Relaxed structures from a DFT study of an adlayer of CN on Al/Ru-terminated RuAl(110)

They can include metastable forms and reference structures, such as a clean host or a free molecule. Learned potentials proposed many of the starting structures, and made any amorphous part.

A slab (Al32CNRu32), relaxed in rev-vdW-DF2 with the first 32 atoms held:
66
Lattice="10.3674 0 0 -3.4558 9.7744 0 0 0 22.5" pbc="T T F"
Ru 0.864 1.222 6
Al 3.456 1.222 6
Ru 6.048 1.222 6
Al 8.639 1.222 6
Al 0 3.665 6
Ru 2.592 3.665 6
Al 5.184 3.665 6
Ru 7.776 3.665 6
Ru -0.864 6.109 6
Al 1.728 6.109 6
Ru 4.32 6.109 6
Al 6.912 6.109 6
Al -1.728 8.553 6
Ru 0.864 8.553 6
Al 3.456 8.553 6
Ru 6.048 8.553 6
Al 0 0 8.116
Ru 2.592 0 8.116
Al 5.184 0 8.116
Ru 7.776 0 8.116
Ru -0.864 2.444 8.116
Al 1.728 2.444 8.116
Ru 4.32 2.444 8.116
Al 6.912 2.444 8.116
Al -1.728 4.887 8.116
Ru 0.864 4.887 8.116
Al 3.456 4.887 8.116
Ru 6.048 4.887 8.116
Ru -2.592 7.331 8.116
Al 0 7.331 8.116
Ru 2.592 7.331 8.116
Al 5.184 7.331 8.116
Ru 0.862 1.221 10.21
Al 3.452 1.216 10.219
Ru 6.046 1.217 10.215
Al 8.638 1.231 10.215
Al -0.005 3.661 10.199
Ru 2.588 3.663 10.215
Al 5.176 3.655 10.201
Ru 7.757 3.677 10.219
Ru -0.863 6.117 10.214
Al 1.737 6.111 10.215
Ru 4.337 6.096 10.219
Al 3.453 8.547 10.199
Al -1.723 8.56 10.166
Ru 0.864 8.551 10.21
Ru 6.055 8.556 10.214
Al 6.917 6.116 10.265
Al 5.126 0.008 12.344
Al 1.755 2.392 12.344
Ru -0.861 2.474 12.3
Ru 4.329 2.457 12.297
Ru 0.874 4.848 12.291
Al -1.693 4.903 12.301
Ru 2.62 7.344 12.3
Al 5.187 7.369 12.301
Ru -0.925 9.688 12.295
Ru 4.279 9.771 12.291
Al 10.31 0.033 12.351
Al 6.925 2.438 12.351
Al 3.446 4.898 12.351
Ru 6.031 4.863 12.407
Al 0.05 7.288 12.351
Ru -2.567 7.366 12.443
C 7.014 6.259 13.861
N 6.436 5.443 14.55

A slab (Al32CNRu32), relaxed in rev-vdW-DF2 with the first 32 atoms held:
66
Lattice="10.3674 0 0 -3.4558 9.7744 0 0 0 22.5" pbc="T T F"
Ru 0.864 1.222 6
Al 3.456 1.222 6
Ru 6.048 1.222 6
Al 8.639 1.222 6
Al 0 3.665 6
Ru 2.592 3.665 6
Al 5.184 3.665 6
Ru 7.776 3.665 6
Ru -0.864 6.109 6
Al 1.728 6.109 6
Ru 4.32 6.109 6
Al 6.912 6.109 6
Al -1.728 8.553 6
Ru 0.864 8.553 6
Al 3.456 8.553 6
Ru 6.048 8.553 6
Al 0 0 8.116
Ru 2.592 0 8.116
Al 5.184 0 8.116
Ru 7.776 0 8.116
Ru -0.864 2.444 8.116
Al 1.728 2.444 8.116
Ru 4.32 2.444 8.116
Al 6.912 2.444 8.116
Al -1.728 4.887 8.116
Ru 0.864 4.887 8.116
Al 3.456 4.887 8.116
Ru 6.048 4.887 8.116
Ru -2.592 7.331 8.116
Al 0 7.331 8.116
Ru 2.592 7.331 8.116
Al 5.184 7.331 8.116
Ru 0.868 1.219 10.245
Al 3.453 1.202 10.229
Ru 6.044 1.221 10.206
Al 8.64 1.228 10.23
Al -0.006 3.663 10.23
Ru 2.606 3.678 10.187
Al 5.191 3.669 10.209
Ru 7.782 3.661 10.223
Ru -0.865 6.112 10.206
Al 1.726 6.109 10.209
Ru 4.317 6.111 10.21
Al 6.91 6.101 10.209
Ru 6.041 8.535 10.187
Al -1.71 8.562 10.23
Ru 0.867 8.551 10.207
Al 3.455 8.554 10.209
Al 6.907 2.428 12.334
Al 1.786 2.534 12.273
Ru 4.341 2.454 12.284
Al -1.714 4.896 12.334
Ru 0.879 4.929 12.302
Al 3.469 4.889 12.344
Ru 6.053 4.884 12.309
Ru 2.601 7.324 12.298
Al 5.186 7.318 12.344
Ru 7.772 7.307 12.284
Al 0.002 7.352 12.317
Ru 4.285 9.747 12.302
Al 6.846 9.69 12.273
Al 1.709 9.765 12.317
Ru 9.493 2.451 12.42
Ru -0.861 9.772 12.409
C 0.325 1.603 13.66
N 1.334 0.889 13.805

A slab (Al32CNRu32), relaxed in rev-vdW-DF2 with the first 32 atoms held:
66
Lattice="10.3674 0 0 -3.4558 9.7744 0 0 0 22.5" pbc="T T F"
Ru 0.864 1.222 6
Al 3.456 1.222 6
Ru 6.048 1.222 6
Al 8.639 1.222 6
Al 0 3.665 6
Ru 2.592 3.665 6
Al 5.184 3.665 6
Ru 7.776 3.665 6
Ru -0.864 6.109 6
Al 1.728 6.109 6
Ru 4.32 6.109 6
Al 6.912 6.109 6
Al -1.728 8.553 6
Ru 0.864 8.553 6
Al 3.456 8.553 6
Ru 6.048 8.553 6
Al 0 0 8.116
Ru 2.592 0 8.116
Al 5.184 0 8.116
Ru 7.776 0 8.116
Ru -0.864 2.444 8.116
Al 1.728 2.444 8.116
Ru 4.32 2.444 8.116
Al 6.912 2.444 8.116
Al -1.728 4.887 8.116
Ru 0.864 4.887 8.116
Al 3.456 4.887 8.116
Ru 6.048 4.887 8.116
Ru -2.592 7.331 8.116
Al 0 7.331 8.116
Ru 2.592 7.331 8.116
Al 5.184 7.331 8.116
Ru 0.863 1.228 10.215
Al 3.458 1.223 10.166
Ru 6.043 1.217 10.217
Al 8.629 1.22 10.208
Al -0.005 3.671 10.207
Ru 2.593 3.666 10.204
Al 5.182 3.659 10.217
Ru 7.774 3.663 10.216
Ru -0.869 6.123 10.238
Al 1.732 6.103 10.203
Ru 4.319 6.103 10.205
Al 6.908 6.114 10.214
Ru 0.865 8.547 10.23
Al -1.729 8.564 10.244
Al 3.463 8.558 10.203
Ru 6.054 8.554 10.208
Al 10.323 0.048 12.312
Ru 4.254 2.375 12.285
Ru 9.452 2.473 12.292
Ru 0.916 4.845 12.295
Al 3.502 4.841 12.344
Ru 6.062 4.873 12.296
Al 0.143 7.248 12.34
Ru 2.67 7.298 12.285
Al 5.23 7.333 12.33
Ru 7.747 7.365 12.35
Ru 4.309 9.768 12.307
Ru 2.571 0.047 12.399
Al 1.672 2.449 12.352
Al 6.857 2.434 12.363
Al -1.717 4.916 12.354
Al 1.732 9.732 12.355
C -1.154 8.389 13.672
N -1.1 7.24 14.129

A slab (Al32CNRu32), relaxed in rev-vdW-DF2 with the first 32 atoms held:
66
Lattice="10.3674 0 0 -3.4558 9.7744 0 0 0 22.5" pbc="T T F"
Ru 0.864 1.222 6
Al 3.456 1.222 6
Ru 6.048 1.222 6
Al 8.639 1.222 6
Al 0 3.665 6
Ru 2.592 3.665 6
Al 5.184 3.665 6
Ru 7.776 3.665 6
Ru -0.864 6.109 6
Al 1.728 6.109 6
Ru 4.32 6.109 6
Al 6.912 6.109 6
Al -1.728 8.553 6
Ru 0.864 8.553 6
Al 3.456 8.553 6
Ru 6.048 8.553 6
Al 0 0 8.116
Ru 2.592 0 8.116
Al 5.184 0 8.116
Ru 7.776 0 8.116
Ru -0.864 2.444 8.116
Al 1.728 2.444 8.116
Ru 4.32 2.444 8.116
Al 6.912 2.444 8.116
Al -1.728 4.887 8.116
Ru 0.864 4.887 8.116
Al 3.456 4.887 8.116
Ru 6.048 4.887 8.116
Ru -2.592 7.331 8.116
Al 0 7.331 8.116
Ru 2.592 7.331 8.116
Al 5.184 7.331 8.116
Ru 0.863 1.219 10.216
Al 3.462 1.22 10.214
Ru 6.047 1.229 10.208
Al 8.641 1.212 10.208
Al 0.006 3.662 10.207
Ru 2.606 3.666 10.238
Al 5.194 3.668 10.244
Ru 7.781 3.667 10.215
Ru -0.863 6.111 10.205
Al 1.721 6.111 10.203
Ru 4.315 6.108 10.23
Al 6.912 6.112 10.166
Al -1.734 8.548 10.217
Ru 6.044 8.547 10.217
Ru 0.858 8.551 10.205
Al 3.458 8.561 10.203
Ru 2.574 0.009 12.295
Al 5.171 0.045 12.33
Ru -0.819 2.406 12.292
Al 6.971 2.418 12.311
Ru 0.807 4.922 12.294
Al 3.329 4.995 12.341
Ru 7.732 7.246 12.285
Al -0.06 7.359 12.345
Ru 2.535 7.394 12.285
Ru 4.317 9.762 12.306
Ru 4.361 2.429 12.35
Al 1.751 2.463 12.353
Al -1.705 4.836 12.352
Ru 6.098 4.884 12.399
Al 5.142 7.321 12.356
Al 6.921 9.721 12.363
C 4.837 4.151 13.67
N 3.735 3.818 14.128

A slab (Al32CNRu32), relaxed in rev-vdW-DF2 with the first 32 atoms held:
66
Lattice="10.3674 0 0 -3.4558 9.7744 0 0 0 22.5" pbc="T T F"
Ru 0.864 1.222 6
Al 3.456 1.222 6
Ru 6.048 1.222 6
Al 8.639 1.222 6
Al 0 3.665 6
Ru 2.592 3.665 6
Al 5.184 3.665 6
Ru 7.776 3.665 6
Ru -0.864 6.109 6
Al 1.728 6.109 6
Ru 4.32 6.109 6
Al 6.912 6.109 6
Al -1.728 8.553 6
Ru 0.864 8.553 6
Al 3.456 8.553 6
Ru 6.048 8.553 6
Al 0 0 8.116
Ru 2.592 0 8.116
Al 5.184 0 8.116
Ru 7.776 0 8.116
Ru -0.864 2.444 8.116
Al 1.728 2.444 8.116
Ru 4.32 2.444 8.116
Al 6.912 2.444 8.116
Al -1.728 4.887 8.116
Ru 0.864 4.887 8.116
Al 3.456 4.887 8.116
Ru 6.048 4.887 8.116
Ru -2.592 7.331 8.116
Al 0 7.331 8.116
Ru 2.592 7.331 8.116
Al 5.184 7.331 8.116
Ru 0.867 1.242 10.244
Al 3.464 1.216 10.183
Ru 6.05 1.22 10.206
Al 8.636 1.218 10.158
Al -0.001 3.667 10.22
Ru 2.574 3.656 10.244
Al 5.183 3.664 10.214
Ru 7.791 3.675 10.246
Ru -0.868 6.092 10.246
Al 1.73 6.114 10.158
Ru 4.319 6.109 10.203
Al 6.903 6.115 10.193
Al -1.727 8.554 10.214
Ru 0.866 8.551 10.206
Al 3.457 8.551 10.238
Ru 6.047 8.553 10.203
Ru 2.657 0.033 12.291
Ru 7.871 0.097 12.292
Ru 4.31 2.37 12.291
Al 6.831 2.496 12.337
Al 3.522 4.813 12.334
Ru 6.04 4.945 12.298
Ru 2.532 7.208 12.292
Ru 7.719 7.319 12.298
Al -0.076 7.389 12.337
Al 5.108 7.384 12.343
Al -3.364 9.737 12.334
Al 1.83 9.702 12.345
Al 1.769 2.414 12.427
Ru 9.446 2.387 12.357
Al 8.563 4.942 12.408
Ru 0.899 4.96 12.358
C 0.459 3.34 13.677
N -0.593 4.084 13.69

A slab (Al32C3N3Ru32), relaxed in rev-vdW-DF2 with the first 32 atoms held:
70
Lattice="10.3674 0 0 -3.4558 9.7744 0 0 0 22.5" pbc="T T F"
Ru 0.864 1.222 6
Al 3.456 1.222 6
Ru 6.048 1.222 6
Al 8.639 1.222 6
Al 0 3.665 6
Ru 2.592 3.665 6
Al 5.184 3.665 6
Ru 7.776 3.665 6
Ru -0.864 6.109 6
Al 1.728 6.109 6
Ru 4.32 6.109 6
Al 6.912 6.109 6
Al -1.728 8.553 6
Ru 0.864 8.553 6
Al 3.456 8.553 6
Ru 6.048 8.553 6
Al 0 0 8.116
Ru 2.592 0 8.116
Al 5.184 0 8.116
Ru 7.776 0 8.116
Ru -0.864 2.444 8.116
Al 1.728 2.444 8.116
Ru 4.32 2.444 8.116
Al 6.912 2.444 8.116
Al -1.728 4.887 8.116
Ru 0.864 4.887 8.116
Al 3.456 4.887 8.116
Ru 6.048 4.887 8.116
Ru -2.592 7.331 8.116
Al 0 7.331 8.116
Ru 2.592 7.331 8.116
Al 5.184 7.331 8.116
Al 1.735 6.106 10.116
Ru 0.862 1.239 10.23
Al 3.466 1.227 10.201
Ru 6.051 1.213 10.205
Al 8.634 1.222 10.207
Al 0.005 3.68 10.232
Al 5.19 3.657 10.237
Ru 7.789 3.671 10.215
Ru -0.863 6.121 10.207
Al 6.913 6.116 10.166
Ru 0.846 8.55 10.207
Al 3.437 8.544 10.235
Ru 6.024 8.546 10.234
Al -1.75 8.562 10.197
Ru 2.597 3.666 10.269
Ru 4.316 6.106 10.265
Al 5.154 0.029 12.299
Al 6.992 2.379 12.292
Ru -0.846 2.461 12.329
Al -1.712 4.895 12.329
Ru 7.787 7.296 12.274
Ru 4.287 9.744 12.334
Ru -0.862 9.753 12.277
Al 6.903 9.757 12.337
Al 1.852 2.367 12.373
Ru 4.38 2.413 12.356
Ru 6.143 4.822 12.353
Al 3.364 4.948 12.389
Ru 0.83 5.045 12.366
Al 5.288 7.206 12.385
Ru 2.427 7.316 12.37
Al -0.103 7.398 12.398
C 0.576 3.621 13.642
C 3.69 8.016 13.649
C 4.931 4.197 13.716
N 0.639 2.492 14.137
N 3.847 3.784 14.137
N 4.781 8.323 14.14

A slab (Al32C3N3Ru32), relaxed in rev-vdW-DF2 with the first 32 atoms held:
70
Lattice="10.3674 0 0 -3.4558 9.7744 0 0 0 22.5" pbc="T T F"
Ru 0.864 1.222 6
Al 3.456 1.222 6
Ru 6.048 1.222 6
Al 8.639 1.222 6
Al 0 3.665 6
Ru 2.592 3.665 6
Al 5.184 3.665 6
Ru 7.776 3.665 6
Ru -0.864 6.109 6
Al 1.728 6.109 6
Ru 4.32 6.109 6
Al 6.912 6.109 6
Al -1.728 8.553 6
Ru 0.864 8.553 6
Al 3.456 8.553 6
Ru 6.048 8.553 6
Al 0 0 8.116
Ru 2.592 0 8.116
Al 5.184 0 8.116
Ru 7.776 0 8.116
Ru -0.864 2.444 8.116
Al 1.728 2.444 8.116
Ru 4.32 2.444 8.116
Al 6.912 2.444 8.116
Al -1.728 4.887 8.116
Ru 0.864 4.887 8.116
Al 3.456 4.887 8.116
Ru 6.048 4.887 8.116
Ru -2.592 7.331 8.116
Al 0 7.331 8.116
Ru 2.592 7.331 8.116
Al 5.184 7.331 8.116
Ru 0.863 1.234 10.235
Al 3.471 1.208 10.201
Ru 6.054 1.225 10.202
Al 8.644 1.228 10.209
Al -0.006 3.669 10.216
Ru 2.589 3.656 10.25
Al 5.193 3.667 10.236
Ru 7.777 3.672 10.214
Ru -0.851 6.105 10.22
Al 1.715 6.104 10.225
Ru 4.297 6.115 10.228
Al 6.909 6.115 10.167
Ru 0.873 8.543 10.207
Ru 6.044 8.548 10.218
Al -1.735 8.552 10.197
Al 3.458 8.562 10.211
Al 0.018 0.016 12.35
Al 5.228 0.001 12.331
Ru 4.39 2.39 12.338
Al 6.983 2.431 12.301
Ru -0.866 2.505 12.325
Al 3.391 4.891 12.301
Al 8.591 4.934 12.322
Al -0.104 7.334 12.317
Ru 7.695 7.33 12.273
Ru -0.805 9.708 12.271
Ru 4.348 9.767 12.279
Al 1.878 2.324 12.353
Ru 6.055 4.884 12.377
Ru 2.529 7.335 12.35
Al 5.123 7.316 12.39
Ru 0.809 4.92 12.578
C 0.552 3.363 13.723
C 4.874 4.145 13.735
C 1.751 6.032 13.911
N 0.651 2.226 14.179
N 3.862 3.636 14.207
N 2.409 6.776 14.601

A slab (Al32C3N3Ru32), relaxed in rev-vdW-DF2 with the first 32 atoms held:
70
Lattice="10.3674 0 0 -3.4558 9.7744 0 0 0 22.5" pbc="T T F"
Ru 0.864 1.222 6
Al 3.456 1.222 6
Ru 6.048 1.222 6
Al 8.639 1.222 6
Al 0 3.665 6
Ru 2.592 3.665 6
Al 5.184 3.665 6
Ru 7.776 3.665 6
Ru -0.864 6.109 6
Al 1.728 6.109 6
Ru 4.32 6.109 6
Al 6.912 6.109 6
Al -1.728 8.553 6
Ru 0.864 8.553 6
Al 3.456 8.553 6
Ru 6.048 8.553 6
Al 0 0 8.116
Ru 2.592 0 8.116
Al 5.184 0 8.116
Ru 7.776 0 8.116
Ru -0.864 2.444 8.116
Al 1.728 2.444 8.116
Ru 4.32 2.444 8.116
Al 6.912 2.444 8.116
Al -1.728 4.887 8.116
Ru 0.864 4.887 8.116
Al 3.456 4.887 8.116
Ru 6.048 4.887 8.116
Ru -2.592 7.331 8.116
Al 0 7.331 8.116
Ru 2.592 7.331 8.116
Al 5.184 7.331 8.116
Al 8.658 1.222 10.113
Al 1.74 6.12 10.113
Al 6.914 6.114 10.14
Ru 0.86 1.227 10.246
Al 3.465 1.226 10.178
Ru 6.058 1.221 10.229
Al -0.003 3.65 10.237
Ru 7.782 3.663 10.23
Ru -0.855 6.098 10.22
Al -1.732 8.547 10.213
Ru 0.868 8.55 10.217
Al 3.454 8.548 10.241
Ru 6.035 8.548 10.238
Ru 2.585 3.666 10.261
Al 5.179 3.663 10.252
Ru 4.313 6.114 10.268
Ru 2.668 0.025 12.28
Al 5.228 0.001 12.316
Al 1.753 2.385 12.346
Al 6.854 2.505 12.346
Al -1.684 4.812 12.344
Al 3.41 4.885 12.345
Ru 7.737 7.212 12.278
Al -3.345 9.647 12.348
Ru 7.824 0.14 12.375
Ru 9.392 2.273 12.364
Ru 4.295 2.369 12.387
Ru 6.138 4.922 12.381
Ru 0.847 5.057 12.356
Ru 2.413 7.227 12.364
Al 5.198 7.298 12.366
Al -0.129 7.421 12.379
C 0.473 3.66 13.611
C 3.88 8.537 13.623
C 4.958 4.195 13.72
N 0.428 2.517 14.078
N 3.889 3.744 14.143
N 3.757 7.411 14.111

A slab (Al32C3N3Ru32), relaxed in rev-vdW-DF2 with the first 32 atoms held:
70
Lattice="10.3674 0 0 -3.4558 9.7744 0 0 0 22.5" pbc="T T F"
Ru 0.864 1.222 6
Al 3.456 1.222 6
Ru 6.048 1.222 6
Al 8.639 1.222 6
Al 0 3.665 6
Ru 2.592 3.665 6
Al 5.184 3.665 6
Ru 7.776 3.665 6
Ru -0.864 6.109 6
Al 1.728 6.109 6
Ru 4.32 6.109 6
Al 6.912 6.109 6
Al -1.728 8.553 6
Ru 0.864 8.553 6
Al 3.456 8.553 6
Ru 6.048 8.553 6
Al 0 0 8.116
Ru 2.592 0 8.116
Al 5.184 0 8.116
Ru 7.776 0 8.116
Ru -0.864 2.444 8.116
Al 1.728 2.444 8.116
Ru 4.32 2.444 8.116
Al 6.912 2.444 8.116
Al -1.728 4.887 8.116
Ru 0.864 4.887 8.116
Al 3.456 4.887 8.116
Ru 6.048 4.887 8.116
Ru -2.592 7.331 8.116
Al 0 7.331 8.116
Ru 2.592 7.331 8.116
Al 5.184 7.331 8.116
Al 5.182 3.667 10.114
Ru 0.892 1.212 10.225
Al 3.473 1.233 10.245
Ru 6.061 1.232 10.211
Al 8.664 1.222 10.21
Al 0.003 3.648 10.154
Ru 2.605 3.679 10.236
Ru 7.774 3.659 10.214
Ru -0.873 6.095 10.224
Al 1.719 6.118 10.244
Al 6.905 6.1 10.237
Al -1.734 8.537 10.188
Ru 6.048 8.539 10.239
Ru 0.847 8.564 10.214
Al 3.441 8.552 10.193
Ru 4.314 6.109 10.266
Al 5.185 0.006 12.297
Ru 7.741 0.019 12.275
Ru -0.782 2.487 12.283
Al 1.772 2.516 12.328
Al 8.616 4.875 12.333
Ru -2.587 7.339 12.343
Al -0.06 7.353 12.309
Ru 2.527 7.394 12.348
Ru 2.579 0.005 12.364
Al 10.339 0.029 12.357
Al 7.049 2.386 12.393
Ru 4.442 2.492 12.399
Ru 6.055 4.714 12.369
Ru 0.789 4.89 12.372
Al 3.511 4.865 12.388
Al 5.058 7.409 12.36
C 6.338 6.141 13.629
C 1.959 5.628 13.726
C 3.407 1.562 13.784
N 6.287 7.288 14.09
N 3.015 6.074 14.175
N 2.695 0.849 14.466

A slab (Al32C4N4Ru32), relaxed in rev-vdW-DF2 with the first 32 atoms held:
72
Lattice="10.3674 0 0 -3.4558 9.7744 0 0 0 22.5" pbc="T T F"
Ru 0.864 1.222 6
Al 3.456 1.222 6
Ru 6.048 1.222 6
Al 8.639 1.222 6
Al 0 3.665 6
Ru 2.592 3.665 6
Al 5.184 3.665 6
Ru 7.776 3.665 6
Ru -0.864 6.109 6
Al 1.728 6.109 6
Ru 4.32 6.109 6
Al 6.912 6.109 6
Al -1.728 8.553 6
Ru 0.864 8.553 6
Al 3.456 8.553 6
Ru 6.048 8.553 6
Al 0 0 8.116
Ru 2.592 0 8.116
Al 5.184 0 8.116
Ru 7.776 0 8.116
Ru -0.864 2.444 8.116
Al 1.728 2.444 8.116
Ru 4.32 2.444 8.116
Al 6.912 2.444 8.116
Al -1.728 4.887 8.116
Ru 0.864 4.887 8.116
Al 3.456 4.887 8.116
Ru 6.048 4.887 8.116
Ru -2.592 7.331 8.116
Al 0 7.331 8.116
Ru 2.592 7.331 8.116
Al 5.184 7.331 8.116
Al 3.461 1.235 10.11
Al 8.651 1.231 10.11
Al 1.739 6.118 10.11
Al 6.916 6.122 10.11
Ru 6.048 1.222 10.238
Al -0.002 3.656 10.237
Al 5.176 3.661 10.237
Ru 7.776 3.666 10.238
Ru -0.863 6.109 10.238
Al -1.736 8.548 10.237
Al 3.454 8.543 10.237
Ru 0.864 8.553 10.238
Ru 0.861 1.217 10.264
Ru 2.588 3.661 10.263
Ru 4.317 6.104 10.264
Ru 6.044 8.549 10.264
Al 1.69 2.419 12.332
Al 6.817 2.514 12.347
Al -1.631 4.822 12.348
Al 3.444 4.843 12.331
Al 5.146 7.304 12.333
Al -0.094 7.401 12.348
Al 1.825 9.708 12.348
Al 6.899 9.731 12.332
Ru 2.743 0.074 12.368
Ru 7.794 0.168 12.367
Ru 4.237 2.269 12.373
Ru 9.367 2.308 12.373
Ru 6.199 4.96 12.368
Ru 0.883 5.054 12.367
Ru 2.456 7.195 12.373
Ru 7.693 7.157 12.373
C 0.472 3.676 13.642
C 5.036 4.114 13.641
C 3.928 8.565 13.641
C -1.876 9.001 13.641
N 0.386 2.53 14.094
N 3.983 3.651 14.093
N 3.844 7.417 14.091
N -2.929 8.539 14.091

A slab (Al32C4N4Ru32), relaxed in rev-vdW-DF2 with the first 32 atoms held:
72
Lattice="10.3674 0 0 -3.4558 9.7744 0 0 0 22.5" pbc="T T F"
Ru 0.864 1.222 6
Al 3.456 1.222 6
Ru 6.048 1.222 6
Al 8.639 1.222 6
Al 0 3.665 6
Ru 2.592 3.665 6
Al 5.184 3.665 6
Ru 7.776 3.665 6
Ru -0.864 6.109 6
Al 1.728 6.109 6
Ru 4.32 6.109 6
Al 6.912 6.109 6
Al -1.728 8.553 6
Ru 0.864 8.553 6
Al 3.456 8.553 6
Ru 6.048 8.553 6
Al 0 0 8.116
Ru 2.592 0 8.116
Al 5.184 0 8.116
Ru 7.776 0 8.116
Ru -0.864 2.444 8.116
Al 1.728 2.444 8.116
Ru 4.32 2.444 8.116
Al 6.912 2.444 8.116
Al -1.728 4.887 8.116
Ru 0.864 4.887 8.116
Al 3.456 4.887 8.116
Ru 6.048 4.887 8.116
Ru -2.592 7.331 8.116
Al 0 7.331 8.116
Ru 2.592 7.331 8.116
Al 5.184 7.331 8.116
Al 3.473 1.222 10.136
Al 6.911 6.123 10.131
Ru 6.055 1.225 10.21
Al 8.64 1.232 10.202
Al -0.004 3.662 10.218
Al 5.186 3.666 10.234
Ru 7.772 3.67 10.213
Ru -0.853 6.106 10.229
Al 1.723 6.097 10.221
Ru 4.302 6.107 10.223
Al -1.736 8.546 10.23
Ru 0.878 8.54 10.211
Al 3.463 8.553 10.213
Ru 6.056 8.555 10.242
Ru 0.865 1.219 10.256
Ru 2.586 3.652 10.258
Ru 7.725 0.049 12.28
Ru 4.342 2.318 12.335
Al 6.947 2.478 12.315
Ru 9.476 2.505 12.332
Al -1.729 4.906 12.326
Al 3.409 4.873 12.293
Ru 7.683 7.228 12.35
Al -0.065 7.321 12.293
Al 5.092 7.368 12.34
Ru -0.744 9.734 12.333
Al 10.241 0.078 12.353
Al 1.822 2.336 12.366
Ru 6.087 4.942 12.37
Ru 2.547 7.31 12.359
Al 1.786 9.728 12.369
Ru 0.83 4.924 12.58
C -1.972 9.042 13.625
C 4.929 4.104 13.671
C 0.525 3.397 13.754
C 1.728 6.053 13.935
N 7.295 8.67 14.051
N 0.536 2.271 14.232
N 3.933 3.588 14.17
N 2.365 6.801 14.637

A slab (Al32C4N4Ru32), relaxed in rev-vdW-DF2 with the first 32 atoms held:
72
Lattice="10.3674 0 0 -3.4558 9.7744 0 0 0 22.5" pbc="T T F"
Ru 0.864 1.222 6
Al 3.456 1.222 6
Ru 6.048 1.222 6
Al 8.639 1.222 6
Al 0 3.665 6
Ru 2.592 3.665 6
Al 5.184 3.665 6
Ru 7.776 3.665 6
Ru -0.864 6.109 6
Al 1.728 6.109 6
Ru 4.32 6.109 6
Al 6.912 6.109 6
Al -1.728 8.553 6
Ru 0.864 8.553 6
Al 3.456 8.553 6
Ru 6.048 8.553 6
Al 0 0 8.116
Ru 2.592 0 8.116
Al 5.184 0 8.116
Ru 7.776 0 8.116
Ru -0.864 2.444 8.116
Al 1.728 2.444 8.116
Ru 4.32 2.444 8.116
Al 6.912 2.444 8.116
Al -1.728 4.887 8.116
Ru 0.864 4.887 8.116
Al 3.456 4.887 8.116
Ru 6.048 4.887 8.116
Ru -2.592 7.331 8.116
Al 0 7.331 8.116
Ru 2.592 7.331 8.116
Al 5.184 7.331 8.116
Al 1.749 6.107 10.091
Al 6.891 6.111 10.091
Al 3.465 1.212 10.204
Ru 6.048 1.222 10.213
Al 8.63 1.232 10.204
Al 0.017 3.668 10.226
Al 5.197 3.671 10.23
Ru 7.795 3.676 10.213
Ru -0.864 6.109 10.216
Al -1.745 8.55 10.226
Ru 0.845 8.542 10.213
Al 3.442 8.548 10.23
Ru 0.864 1.222 10.268
Ru 2.598 3.659 10.273
Ru 4.32 6.109 10.267
Ru 6.041 8.559 10.273
Al 5.099 0.02 12.291
Ru 7.691 0.009 12.325
Ru 4.404 2.435 12.326
Al 6.996 2.424 12.291
Ru -0.841 2.48 12.346
Ru 0.892 5.088 12.333
Ru 7.748 7.13 12.333
Ru -0.887 9.738 12.346
Al 10.227 0.069 12.422
Al 1.868 2.375 12.422
Al -1.625 4.84 12.355
Al 3.413 4.94 12.377
Ru 6.201 4.907 12.368
Ru 2.439 7.311 12.368
Al 5.227 7.278 12.377
Al -0.103 7.379 12.355
C 0.581 3.725 13.633
C -2.309 8.494 13.633
C 4.984 4.16 13.67
C 3.655 8.057 13.67
N 0.593 2.591 14.118
N -2.321 9.627 14.118
N 3.908 3.803 14.153
N 4.732 8.415 14.153

A slab (Al32C4N4Ru32), relaxed in rev-vdW-DF2 with the first 32 atoms held:
72
Lattice="10.3674 0 0 -3.4558 9.7744 0 0 0 22.5" pbc="T T F"
Ru 0.864 1.222 6
Al 3.456 1.222 6
Ru 6.048 1.222 6
Al 8.639 1.222 6
Al 0 3.665 6
Ru 2.592 3.665 6
Al 5.184 3.665 6
Ru 7.776 3.665 6
Ru -0.864 6.109 6
Al 1.728 6.109 6
Ru 4.32 6.109 6
Al 6.912 6.109 6
Al -1.728 8.553 6
Ru 0.864 8.553 6
Al 3.456 8.553 6
Ru 6.048 8.553 6
Al 0 0 8.116
Ru 2.592 0 8.116
Al 5.184 0 8.116
Ru 7.776 0 8.116
Ru -0.864 2.444 8.116
Al 1.728 2.444 8.116
Ru 4.32 2.444 8.116
Al 6.912 2.444 8.116
Al -1.728 4.887 8.116
Ru 0.864 4.887 8.116
Al 3.456 4.887 8.116
Ru 6.048 4.887 8.116
Ru -2.592 7.331 8.116
Al 0 7.331 8.116
Ru 2.592 7.331 8.116
Al 5.184 7.331 8.116
Al 1.737 6.106 10.098
Al 6.9 6.116 10.112
Al 3.481 1.23 10.2
Ru 6.058 1.221 10.215
Al 8.64 1.229 10.194
Al 0.015 3.663 10.235
Al 5.201 3.673 10.237
Ru 7.796 3.676 10.219
Ru -0.872 6.105 10.217
Al -1.754 8.539 10.229
Al 3.431 8.545 10.234
Ru 6.021 8.545 10.234
Ru 0.836 8.554 10.214
Ru 0.883 1.22 10.251
Ru 2.6 3.663 10.271
Ru 4.316 6.108 10.27
Al 5.125 0.023 12.297
Ru 7.718 0.006 12.327
Ru -0.828 2.431 12.348
Ru 4.417 2.436 12.337
Al 7.006 2.432 12.294
Al -0.12 7.358 12.338
Ru -0.873 9.742 12.34
Al 6.822 9.75 12.312
Al 1.885 2.371 12.399
Al -1.643 4.861 12.358
Al 3.399 4.943 12.38
Ru 6.212 4.933 12.372
Ru 0.875 5.055 12.352
Ru 7.72 7.241 12.395
Ru 2.416 7.307 12.364
Al 5.198 7.281 12.392
C 0.591 3.661 13.64
C 4.996 4.18 13.668
C 3.61 8.065 13.684
C -2.115 8.55 13.764
N 0.612 2.518 14.108
N 3.911 3.817 14.131
N 4.663 8.445 14.193
N -1.656 9.457 14.438
